Calculated properties

| formula | functional | shortest distance across [Å] | interface dipole [eV] |
|---|---|---|---|
| Pt(110) deposited on TiP2S6(100) | r²SCAN+rVV10 | 2.18 | 0.22 |
| TaSi2(0001) deposited on cubic GeTe(111) | r²SCAN+rVV10 | 2.38 | -0.06 |
| VN(100) deposited on SnO(001) | r²SCAN+rVV10 | 3.30 | -0.15 |
| Mo2N(101) deposited on YOF(0001) | r²SCAN+rVV10 | 2.18 | 1.23 |